First-principles data

compound & case & theory & remark & result \\
\hline
amorphous HfO2 with 6.7 OH per nm² & surface O atom (bonded to 2 H and Hf; donating an H bond to O; 1.2 Å below the adsorbate-free surface's top heavy atom) beside intact adsorbed HF, coverage 0.84 per nm² & r2SCAN+rVV10 & one small patch, and a learned potential made the glass; partly dissociated, with a bond stretched by over 18%; at best metastable, as a reacted form is lower & shortest O–H bond length 0.98 Å; longest O–H bond 1.25 Å; d_O-Hf 2.05 Å; H-to-acceptor separation in the H bond donated to oxygen 1.82 Å \\
hydroxylated w-ZnO(0001) with a bridging OH coverage of 5.6 nm⁻² & surface O atom (bonded to 2 H and Zn; donating an H bond to Br, donating an H bond to O; 0.6 Å above the adsorbate-free surface's top heavy atom) beside reacted HBr (split into Br (on Zn) and H (on O)), at a coverage of 0.92/nm² & r2SCAN+rVV10 & the slab has an unscreened polarization field; other products may be lower & shortest O–H bond length 0.97 Å; longest O–H bond 1.01 Å; d_O-Zn 2.07 Å; H-to-acceptor separation in the H bond donated to oxygen 1.61 Å; H-to-acceptor separation in the H bond donated to bromine 2.47 Å \\